- a-InGaZnO4, Ga atom (neighbours O at 1.90, 1.90, 1.96, 2.00 and 2.01 Å; nearest metal In at 3.12 Å), defect-free, quenched sample 4: HSE06 ΔSCF on r2SCAN geometries (remark: not checked against measurements; a learned potential made the glass) Ga 2p XPS binding energy shift vs. the mean over Ga atoms in the defect-free film -0.09 eV